Computed values

* clean TiN(100), reaction [C4H11O3Si]* + Mo(CO)6 → [C4H11O3Si]Mo(CO)5* + CO at a full inhibitor layer of butyltrihydroxysilane (bound by Si(nBu)(OH)3 → SiC4H11O3* + ½ H2; 5.6 per nm²), less one molecule per cell,, 10 Pa gas pressure, 1.78 nm² cell: transition-state theory on r²SCAN+rVV10 (remark: not checked against measurements; a higher saddle may lie on the way; a structure isn't fully relaxed; from a constrained structure, not a true saddle; with estimated vibrations) base-10 logarithm of the reverse rate coefficient in s⁻¹ at 250 °C 3.1, log10 of the fraction of impinging molecules that react at 250 °C -27.3
* amorphous SiO2 surface bearing 4.1 OH groups per nm², tricarbonyl(trimethylenemethane)ruthenium adsorbed on a full inhibitor layer of phenylphosphonic acid (bound by PhPO3H2 + OH* → PC6H6O3* + H2O; 3.4 per nm²), in-plane cell area 1.45 nm²: transition-state theory on rev-vdW-DF2//r²SCAN+rVV10 (remark: not checked against measurements; one patch of a glass that a learned potential made; the slab has a lower form; with estimated vibrations) decadic logarithm of the molecular desorption rate constant in s⁻¹ at 150 °C 12.9
* amorphous HfO2 surface bearing 6.7 OH groups per nm², reaction [CH3S]* + HfCl4 → Cl* + [CH3S]HfCl3 at a full inhibitor layer of methanethiol (bound by MeSH + OH* → CH3S* + H2O; 3.3 per nm²), less one molecule per cell,, in-plane cell area 1.19 nm²: rev-vdW-DF2//r²SCAN+rVV10 (remark: not checked against measurements; in the adsorbed product the ligand only bridges to the surface; one patch of a glass that a learned potential made) reaction energy with the products still adsorbed, referenced to the separated reactants -1.23 eV
* bare W(110), inhibitor layer of 1,2-ethanedithiol (bound by ethanedithiol → C2H5S2* + ½ H2), 1.48 nm² cell: RPBE//r²SCAN+rVV10 (remark: r2SCAN+rVV10 missed its lab check on layers' densities and losses; a denser layer of further products may form) saturation density of molecules, until sites are exhausted or further molecules bind over 2.0 eV more weakly than the first 2.7 molecules per nm²
* bare Cu(111) surface, reaction C8H20NSi* → CH2* + C7H18NSi* at a full inhibitor layer of butyl(dimethylamino)dimethylsilane (bound by SiMe2(nBu)(NMe2) → SiC8H20N* + ½ H2; 1.3 per nm²), in-plane cell area 1.48 nm²: r²SCAN+rVV10 (remark: an unconfirmed saddle; other bonds change too; the saddle may be that of another motion) transition-state Bader charge of the reacting Cu atom 0.03 e, transition-state Bader charge of the reacting Si atom 2.25 e, transition-state Bader charge of the reacting C atom -0.60 e, transition-state Bader charge of the reacting N atom -1.47 e
* bare Ru(0001) surface, H2O adsorbed on a full inhibitor layer of pivalic acid (bound by tBuCOOH → C5H9O2* + ½ H2; 3.8 per nm²), in-plane cell area 1.57 nm²: transition-state theory on rev-vdW-DF2//r²SCAN+rVV10 (remark: r2SCAN+rVV10 missed its lab check on layers' densities and losses) Arrhenius activation energy of molecular desorption at 250 °C 0.80 eV, decadic logarithm of the molecular desorption rate constant in s⁻¹ at 150 °C 7.2, decadic logarithm of the molecular desorption rate constant in s⁻¹ at 250 °C 9.1, decadic logarithm of the molecular desorption rate constant in s⁻¹ at 350 °C 10.3, decadic logarithm of the molecular desorption rate constant in s⁻¹ at 450 °C 11.1